Computed values

| Crystal | Symmetry | Case | Functional | Remark | Highest optical phonon frequency at Γ [1/cm] |
|---|---|---|---|---|---|
| F | C2/m | - | r2SCAN+D3(BJ) | without LO-TO splitting | 1035 |
| orthorhombic La2NiZn | #38 | - | hybrid DFT (HSE06) | without LO-TO splitting | 178 |
| trigonal Ta3ZrVN5 | #156 | - | DFT (PBEsol) | without LO-TO splitting | 631 |
| CaMgBiCl | R-3m | - | PET-MAD-S 1.6+D3(BJ) (machine-learned potential) | without LO-TO splitting | 252 |
| Mo2RhPt | P4/mmm | - | PET-OMAD-S (machine-learned potential) | without LO-TO splitting | 201 |
| rhombohedral RbAuF6 | #166 | - | CAM-B3LYP | without LO-TO splitting | 648 |
| rhombohedral CaAg4Sb2 | #166 | - | DFT (r2SCAN) | without LO-TO splitting | 161 |
| rhombohedral HgCd4STe4 | #160 | +1.6% biaxial strain in the (0001) plane | GAM | without LO-TO splitting | 234 |
| CdGa2GeAs4 | I-42m | - | MACE-MPA-0 (machine-learned potential) | without LO-TO splitting | 238 |
| rhombohedral Ba2LaRuO6 | #148 | +1% uniaxial strain along [11-20] | hybrid DFT (HSE06) | not the ground state; without LO-TO splitting | 756 |
| tetragonal Ag3BiS4 | #121 | - | hybrid DFT (HSE06) | without LO-TO splitting | 306 |
| tetragonal YFe2GeSi | #107 | +0.75% biaxial strain in the (001) plane | hybrid DFT (HSE06) | doubtful: the run may have ended in a false, metastable or unconverged electronic or spin state; without LO-TO splitting | 330 |
| orthorhombic Mg3Te2Se | #71 | - | vdW-DF2 | without LO-TO splitting | 200 |
| monoclinic AuAsS2 | #6 | on the lattice of AuPS2 | HSE06+D3 | without LO-TO splitting | 461 |
| HfGe2 | P6222 | - | rev-vdW-DF2 | without LO-TO splitting | 212 |
| orthorhombic HRhS2 | #31 | +2% biaxial strain in the (010) plane, other dimensions held | r2SCAN+D3(BJ) | without LO-TO splitting | 2608 |